DFT results

| Compound | Symmetry | System | Method | Result |
|---|---|---|---|---|
| orthorhombic TaW3Se6Te2 | #25 | Bi_Se (site 1 of 3), 8.33% Bi substitution | optB88-vdW | DOS near EF (about ±0.4 eV) 0.450 states/eV per atom |
| Cr | Pm-3n | Be substituting for Cr (12-fold site), 1 in 32 | HSE06 hybrid DFT | DOS near EF (about ±0.4 eV) 0.463 states/eV per atom |
| tetragonal Nb7Au | #123 | neutral Au_Nb (site 2 of 3), 32-atom simulation cell | r2SCAN+rVV10 | DOS near EF (about ±0.4 eV) 0.893 states/eV per atom |
| Ag7Sn | Fm-3m | neutral C interstitial, 32-atom cell | r2SCAN+SOC | DOS near EF (about ±0.4 eV) 0.253 states/eV per atom |
| monoclinic Sc2Ta3C4 | #12 | neutral V_Sc, 27-atom simulation cell | mBEEF | DOS near EF (about ±0.4 eV) 0.295 states/eV per atom |
| trigonal NbFe8Al3 | #156 | - | DFT (PBEsol) | DOS near EF (about ±0.4 eV) 1.019 states/eV per atom; spin polarisation in the vicinity of the Fermi level 1.10 %; largest local spin magnetic moment μ_spin 1.517 μ_B |
| hexagonal pentatitanium trisilicide (Ti5Si3) | #193 | - | optB86b-vdW | DOS near EF (about ±0.4 eV) 0.726 states/eV per atom |
| TiNi5Si | P4/mmm | neutral Ni vacancy (11-fold site), 28-atom cell | HSE06 hybrid DFT | DOS near EF (about ±0.4 eV) 0.262 states/eV per atom |